compound	space group	case	functional	remark	only stable charge [e]
rhombohedral Sb<sub>2</sub>Te<sub>3</sub>	#166	iridium dopant on an antimony site (Ir<sub>Sb</sub>)	HSE06	this method missed its lab check	0.00